Calculated properties

Calculations on BaZn(SO4)2 in P-3, No. 147 with r2SCAN meta-GGA yield an elastic constant (C15) of -0.6 GPa.
Calculations on Li2ZrF6 in C2/c with r2SCAN shifted to the HSE06 gap yield an onset of direct absorption at 1 per μm of 8.10 eV, a calculated onset above band gap of 0.13 eV, an onset of direct absorption at 10 per μm of 8.51 eV, a direct absorption at 589 nm of 0.00 per μm and an efficiency of an ideal solar cell 0.5 μm thick by direct absorption of 0.0 %.